Simulation summary

AMSET (on r2SCAN's bands) run on monoclinic Li2SnO3 (C2/c) finished: photodiode electron mobility μ_n = 59.4 cm² V⁻¹ s⁻¹, μ_p in the photodiode = 4.2 cm² V⁻¹ s⁻¹